NH3(ads) → NH2(ads) + H(ads) on Ru(0001) at a NH precoverage of 5.9 nm⁻², A = 1.02 nm² by optB88-vdW//rev-vdW-DF2 (remark: the same calculation in rev-vdW-DF2 missed its lab check on clean surfaces' barriers; the layer rearranges into a lower form than its reference) → reverse activation barrier from the separately adsorbed products 1.32 eV
CH3CH2OH(ads) → CH3CH2O(ads) + H(ads) on Rh(111) at a CO precoverage of 9.9 nm⁻², A = 1.01 nm² by RPBE//rev-vdW-DF2 → reverse activation barrier from the separately adsorbed products 0.68 eV, energy of the transition state relative to the gas-phase reactant 1.98 eV, energy of the transition state less that on the clean surface, both relative to the gas 0.98 eV
surface reaction MoF6(ads) + B(ads) → MoF5(ads) + BF(ads) on Mo(110) bearing 23.2 preadsorbed B per nm², A = 1.12 nm² by r2SCAN+rVV10//rev-vdW-DF2 (remark: the same calculation in rev-vdW-DF2 missed its lab check on clean surfaces' barriers; a ligand has nearly left the adsorbed molecule; only an estimate, as no saddle converged; the top lies below the separated reactants or products) → reverse activation barrier from the separately adsorbed products 1.96 eV